hybrid DFT (HSE06) gives HfTiNb8 (Cmmm) (+1.5% biaxial strain in the (010) plane) an electronic density of states near the Fermi level (within about 0.2 eV) of 1.139 states/eV per atom.
PBEsol+DMFT gives LaCr2Ge2C (No. 123) a largest long-lived d-shell local moment in the paramagnetic state of 1.115 μ_B, a max. d-shell μ_inst of 2.228 μ_B and a quasiparticle mass enhancement of 2.233.
PBEsol+DMFT predicts that LaFe2Si2 (No. 139) has a largest long-lived d-shell local moment in the paramagnetic state of 0.305 μ_B, a max. d-shell μ_inst of 1.721 μ_B and a quasiparticle mass enhancement of 1.360.
mBJ predicts that AlB2N2P (No. 119) has a conduction-band effective mass of 0.41 m_0.
r²SCAN+SOC gives Cs5AgCl4 (No. 139) (-0.8% uniaxial strain along [001]) a calculated band gap of 1.67 eV.
DFT (r2SCAN) gives CsKZrF6 (No. 149) (-1.5% biaxial strain in the (10-10) plane) a strain-induced change in total energy of 0.603 meV atom⁻¹ and a mean biaxial stress (tension positive) of -0.280 GPa.
DFT (r2SCAN) gives NaCaAlH6 (No. 216) an atomic volume of 10.1 Å³ per atom.
DFT (LDA) predicts that Pb2ZnSnTe4 (No. 166) (remark: without LO-TO splitting) has a highest optical phonon frequency at Γ of 134 cm-1.
SevenNet-0 (machine-learned potential) gives WV2C2 (No. 166) (remark: without LO-TO splitting) a highest optical phonon frequency at Γ of 625 cm-1.
SevenNet-l3i5 (machine-learned potential) predicts that LaPdMgGa2 (No. 22) has a softest optical mode frequency at q = 0 (negative if unstable) of 74.64 cm-1.
MACE-MPA-0 (machine-learned potential) gives MgHgSn2P4 (I-4) an elastic stiffness c44 of 25.03 GPa, a Hill-averaged Poisson ratio of 0.364, a polycrystalline longitudinal elastic wave velocity vl of 4.413 km/s, a transverse sound velocity vt of the polycrystalline aggregate of 2.041 km/s and a Debye temperature from elastic wave velocities of 232.3 K.
optPBE-vdW gives HfZrAg (No. 107) an atomic volume of 21.2 Å³ per atom.
DD-r²SCANH gives InCdBiCl6 (P312) a calculated band gap of 4.79 eV.
r²SCANh predicts that Cu2ZnSnS2Te2 (No. 42) has a calculated minimum vertical band gap of 0.432 eV.
DFT (PBEsol) gives AgIn3Sb2Te2 (P-4m2) (+3% biaxial strain in the (001) plane, other dimensions held) a softest optical mode frequency at q = 0 (negative if unstable) of 32.74 cm-1.
MACE-MPA-0+D3(BJ) (machine-learned potential) gives LuSc3S3O4 (Amm2) a formation energy of -2.97 eV/atom.
hybrid DFT (HSE06) predicts that Nb3Pd2 (No. 139) (-1.5% biaxial strain in the (001) plane) has a calculated band gap of 0.00 eV.
LDA (VWN) gives tetragonal perovskite PbTiO3 (+2.25% shear strain between [001] and [100]) a calculated minimum vertical band gap of 2.734 eV.
hybrid DFT (HSE06) predicts that Sc4S3O4 (No. 38) has a ρ of 3.642 g/cm³, a mean nearest-neighbour distance of 2.138 Å, an a-axis lattice constant of 7.810 Å, a b of 3.508 Å, a c of 11.32 Å and a Sc–neighbour distance averaged over the 4 closest atoms of 2.096 Å.
DFT (r2SCAN) predicts that MnGaGe (No. 129) (+1.5% shear strain between [110] and [001]) has a magnetic moment per atom of 1.03 μB/atom. Experiment gives unstrained MnGaGe (Cu2Sb type, P4/nmm) a saturation moment per atom of 0.553 μB.
OFR2 gives FeAgO4 (No. 82) a calculated band gap of 0.00 eV.
hybrid DFT (HSE06) predicts that BaCa2LaNi (No. 123) has an electronic density of states near the Fermi level (within about 0.2 eV) of 0.665 states/eV per atom.
GW (G0W0@PBEsol) gives Cd2ICl3 (No. 8) a calculated minimum vertical band gap of 3.823 eV.
rVV10 gives TiAuCl6 (P-1) an incompressibility of 27 GPa.